triclinic Y4Cu4W7TeO32 (#1)
functional: HSE06 hybrid DFT
theoretical band gap with spin-orbit coupling: 2.22 eV
density: 7.04 g/cm³
energy above competing phases: 68 meV/atom